According to MACE-MPA-0 (machine-learned potential), MoAs (space group P63/mmc) has an average volume per atom of 16.0 Å³ per atom.